WSiC₂ (R3m) by PBE (remark: doubtful: it includes the strain energy of another functional's geometry) -> E_form 0.3 eV/atom